{"compound": "BH2Cl* → BH2* + Cl* on Rh(111)", "method": "RPBE//rev-vdW-DF2", "remark": "not checked against measurements", "ΔEr (each adsorbed species calculated separately) [eV]": -0.26}
{"compound": "gaseous AlH3(N(CH3)3)", "system": "partial pressure 10 Pa in 100 Pa of N2", "method": "unimolecular rate theory on ωB97M(2)//PBE0-D3(BJ)", "remark": "the same calculation in ωB97M-V missed its lab check on main-group rates", "log10 of the upper-bound overall first-order rate of one-step unimolecular decomposition in s⁻¹ at 100 °C": -1.4, "log10 of the upper-bound overall first-order rate of one-step unimolecular decomposition in s⁻¹ at 200 °C": 2.2, "log10 of the upper-bound overall first-order rate of one-step unimolecular decomposition in s⁻¹ at 300 °C": 4.2, "log10 of the upper-bound overall first-order rate of one-step unimolecular decomposition in s⁻¹ at 400 °C": 5.3, "T(k_tot,upper = 0.01 s⁻¹) for one-step unimolecular decomposition [°C]": 90}
{"compound": "the reaction MoCl4* + H* → MoCl3* + HCl* on Si-terminated hexagonal MoSi2(10-11)", "method": "optB88-vdW//rev-vdW-DF2", "remark": "the same calculation in rev-vdW-DF2 missed its lab check; the surface itself rearranges; the saddle is only one stage's, and another may be higher; DFT didn't follow the whole path", "transition-state energy relative to the separately adsorbed reactants [eV]": 1.20}
{"compound": "gaseous SiH2(NCMe)⁺", "system": "doublet, cation of: (acetonitrile)dihydridosilicon", "method": "ωB97X-D3(BJ)", "energy of zero-point vibrations [eV]": 1.720}
{"compound": "AlN(0001) with 3/4 ML of F (1 ML = one per top-layer Al atom)", "system": "surface F atom (bonded to Al, and to Al of the adsorbate; level with the adsorbate-free surface's top heavy atom; one of 2 alike) beside reacted AlCl3 (split into AlCl2 (on Al and F) and Cl (on Al)), surface coverage 1.00 nm⁻²", "method": "PBEsol ΔSCF on r2SCAN+rVV10 geometries", "remark": "its lab check passed, but had no case like this; the slab has an unscreened polarization field; the slab's own field lowers the top's lines by roughly 0.55 eV against the substrate's; other products may be lower", "EB(F 1s) (adsorbate-free surface E_vac = 0, calibrated to one experimental line) [eV]": 693.59}
{"compound": "bixbyite indium oxide", "system": "Be_In, indium site having 6 oxygen neighbours, mean distance 2.19 Å, excess of spin-up over spin-down worth 1 μB at charge 0 and 0 μB at charge -1", "method": "HISS + one-dimensional multiphonon theory with HSE06 coupling", "remark": "the same atoms are lower as another defect; such values missed their lab check badly, and real capture can be far faster", "electron capture cross-section σn at 300 K via direct multiphonon emission, defect charge q = 0 before capture [cm²]": 1.6e-18}
{"compound": "[Zn(NO3)(H2O)5]⁺ dissolved in water", "system": "octahedral, singlet, ligand bound by 1 O; ligand, in any protonation state: nitrate", "method": "B3LYP-D4/C-PCM with no outer waters", "d(Zn–O_ligand) [Å]": 2.159, "d_min(Zn–OH2) [Å]": 2.106, "longest Zn–OH2 bond length [Å]": 2.129}
{"compound": "amorphous phase of In-Ga-Zn-O with 2:1:1 cation stoichiometry", "system": "In atom (with a share of the trapped electrons; neighbours O at 2.10, 2.18, 2.35 and 2.52 Å; nearest metal Ga at 2.77 Å; 2.86 Å from the defect) at interstitial H (charge -1; as a hydroxyl; nearest metals Ga at 2.4 Å, Zn at 2.6 Å, Ga at 2.6 Å, Ga at 2.6 Å and In at 2.9 Å)", "method": "HSE06 ΔSCF on r2SCAN geometries", "remark": "not checked against measurements; a learned potential made the glass; the structure isn't a minimum in HSE06; metals trap two of the electrons, and in HSE06 such forms are almost never as stable as charge +1; includes a lasting rearrangement of the glass; without the cell's charged background, about 0.2 eV higher per unit of positive charge", "In 3d core-level binding energy shift relative to the In average in the defect-free film [eV]": 0.17}
{"compound": "boron-doped Al0.67Sc0.33N, rocksalt phase, doping level 8.33% of cation sites", "system": "relaxed lattice parameters and positions (zero stress), one Al28Sc16B4N48 SQS, no configurational averaging", "method": "r2SCAN+rVV10", "mean atomic charge of Al from Bader analysis [e]": 2.52, "mean atomic charge of Sc from Bader analysis [e]": 1.89, "mean atomic charge of B from Bader analysis [e]": 2.24, "mean atomic charge of N from Bader analysis [e]": -2.29}
{"compound": "reaction TiH2Cl2(g) → TiHCl2(g) + H(g)", "method": "r2SCAN-D4//ωB97X-D3(BJ)", "remark": "not checked against measurements", "dissociation energy at 0 K [eV]": 2.36}
{"compound": "the reaction Ta((CH3)3CNH)(NH2)* → Ta(NH2)* + (CH3)3CNH* on N-terminated ε-TaN(10-11)", "method": "optB88-vdW//rev-vdW-DF2", "remark": "this method puts whole depositions too far uphill", "ΔEr (each adsorbed species calculated separately) [eV]": 0.06}
{"compound": "the reaction Cu(acac)2* → Cu(acac)* + acac* on Al-terminated θ-CuAl2(001) precovered with 3.8 CH3 per nm²", "system": "1.83 nm² cell, acac: acetylacetonate", "method": "harmonic transition-state theory on r2SCAN+rVV10//rev-vdW-DF2", "remark": "the same calculation in rev-vdW-DF2 missed its lab check on clean surfaces' barriers; the barrier may be far too high, as the path may not begin at the reactant's lowest pose; the surface itself rearranges; the layer rearranges into a higher form than its reference, and a lower one may exist; the search may have missed a lower arrangement of the layer; an earlier saddle may be higher; may be too fast, as any rise to the separated fragments isn't counted", "log10(sr) at 300 °C, with sr the reactive sticking coefficient without blocking by the layer": 0.0}
{"compound": "zirconium disilicide (ZrSi2)", "space_group": "No. 63", "system": "(110) face, outer planes as cut: Si/Si/Zr/Zr at depths of 0.0/0.7/1.2/2.0 Å, axes: 3.7 × 14.8 × 3.7 Å", "method": "r2SCAN+rVV10//rev-vdW-DF2", "remark": "not checked against measurements", "WF [eV]": 4.87, "expt.": "ZrSi2 (Cmcm): work function = 3.9 eV (approximate mid-value of reported values)"}
{"compound": "HCHO(a) → HCO(a) + H(a) on NiSi(111)-Ni/Si", "method": "harmonic transition-state theory on optB88-vdW//rev-vdW-DF2", "remark": "the same calculation in rev-vdW-DF2 missed its lab check on barriers", "log10 kf(200 °C) in s⁻¹": 4.1, "log10 kf(300 °C) in s⁻¹": 5.6, "log10 kf(400 °C) in s⁻¹": 6.7, "log10 of the reverse rate constant in s⁻¹ at 300 °C, per site at unit coverages": 4.4, "common logarithm of the reaction probability per molecule striking the surface from the gas at 300 °C": 0.0}
{"compound": "gas-phase reaction Rh2Cl6 → 2 RhCl3", "method": "RPBE//PBE0-D3(BJ)", "remark": "not checked against measurements; a ground state's spin is unsure", "enthalpy change of dissociation at 298 K [kJ mol⁻¹]": 84.8}
{"compound": "freestanding anatase-phase (I41/amd) TiO2 nanosheet with (110) faces and 18 cation layers", "system": "uncovered surfaces", "method": "r2SCAN+rVV10", "remark": "this method missed its lab check", "deviation of the cation interplanar spacing d_7,8 from its bulk value (planes indexed from the surface, averaged over the two film surfaces) [%]": -3.7, "deviation of the cation interplanar spacing d_8,9 from its bulk value (planes indexed from the surface, averaged over the two film surfaces) [%]": 3.1, "deviation of the cation interplanar spacing d_9,10 from its bulk value (planes indexed from the surface, averaged over the two film surfaces) [%]": -2.9}